Calculated properties

Task: estimate the r2SCAN+U result for orthorhombic erbium cobaltite.
Answer: constant-volume specific heat capacity at 298 K 0.337 J g⁻¹ K⁻¹

Q: What does DFT-r2SCAN give for Ag2Ta4O11 in R-3c?
A: The constant-volume specific heat capacity at 298 K is 0.295 J g⁻¹ K⁻¹.

Q: What does r2SCAN+rVV10 give for AsPO4 in Pnma?
A: The constant-volume specific heat capacity at 298 K is 0.575 J g⁻¹ K⁻¹.

Task: estimate the DFT-r2SCAN result for ZnH2Se2O8 in P21/c.
Answer: constant-volume specific heat capacity at 298 K 0.597 J g⁻¹ K⁻¹

Q: What does DFT-r2SCAN give for CaCr2O7 (calcium dichromate) in P21?
A: The constant-volume specific heat capacity at 298 K is 0.699 J g⁻¹ K⁻¹.

Task: estimate the DFT-r2SCAN result for Mg2OS in Pmmn.
Answer: constant-volume specific heat capacity at 298 K 0.842 J g⁻¹ K⁻¹

Task: estimate the DFT-r2SCAN result for Ba3HfF10 in Cmcm.
Answer: constant-volume specific heat capacity at 298 K 0.396 J g⁻¹ K⁻¹

Task: estimate the r2SCAN+U result for Bi2ZnMnO6 in R3.
Answer: constant-volume specific heat capacity at 298 K 0.319 J g⁻¹ K⁻¹

Q: What does DFT-r2SCAN give for Sr5Ge2N6 in C2/c?
A: The constant-volume specific heat capacity at 298 K is 0.400 J g⁻¹ K⁻¹.

Task: estimate the r2SCAN+rVV10 result for Rb2AgPS4 in P-1.
Answer: constant-volume specific heat capacity at 298 K 0.410 J g⁻¹ K⁻¹

Task: estimate the DFT-r2SCAN result for Ca2MnAs2 in Ibam.
Answer: constant-volume specific heat capacity at 298 K 0.415 J g⁻¹ K⁻¹

Q: What does DFT-r2SCAN give for hexagonal dysprosium(III) hydroxide?
A: The constant-volume specific heat capacity at 298 K is 0.509 J g⁻¹ K⁻¹.

Task: estimate the DFT-r2SCAN result for ordered FeSe0.5S1.5 in Pm.
Answer: constant-volume specific heat capacity at 298 K 0.439 J g⁻¹ K⁻¹

Task: estimate the DFT-r2SCAN result for HP2-silicon disulfide.
Answer: constant-volume specific heat capacity at 298 K 0.657 J g⁻¹ K⁻¹

Task: estimate the DFT-r2SCAN result for scheelite-type samarium(III) arsenate.
Answer: constant-volume specific heat capacity at 298 K 0.379 J g⁻¹ K⁻¹

Q: What does r2SCAN+U give for FeAlF6 in R-3?
A: The constant-volume specific heat capacity at 298 K is 0.794 J g⁻¹ K⁻¹.

Task: estimate the DFT-r2SCAN result for Ga7S10 in R32.
Answer: constant-volume specific heat capacity at 298 K 0.466 J g⁻¹ K⁻¹

Task: estimate the r2SCAN+rVV10 result for C4H4BrN2NaO3 in C2/c.
Answer: constant-volume specific heat capacity at 298 K 0.777 J g⁻¹ K⁻¹

Task: estimate the DFT-r2SCAN result for YPdF5 in P-1.
Answer: constant-volume specific heat capacity at 298 K 0.515 J g⁻¹ K⁻¹

Task: estimate the r2SCAN+rVV10 result for NdSBr in P21/c.
Answer: constant-volume specific heat capacity at 298 K 0.276 J g⁻¹ K⁻¹

Task: estimate the r2SCAN+rVV10 result for InS in R3m.
Answer: constant-volume specific heat capacity at 298 K 0.322 J g⁻¹ K⁻¹

Task: estimate the DFT-r2SCAN result for ThNCl (thorium nitride chloride) in P4/nmm.
Answer: constant-volume specific heat capacity at 298 K 0.227 J g⁻¹ K⁻¹

Task: estimate the r2SCAN+rVV10 result for ordered Hg0.25Cd0.75Te in P-43m.
Answer: constant-volume specific heat capacity at 298 K 0.186 J g⁻¹ K⁻¹

Task: estimate the r2SCAN+rVV10 result for SrZrSe3 in Pnma.
Answer: constant-volume specific heat capacity at 298 K 0.288 J g⁻¹ K⁻¹